At the r2SCAN level, the Σ59 (553)[1-10] symmetric tilt grain boundary in fcc Rh shows a shortest Rh-Rh distance of 2.47 Å.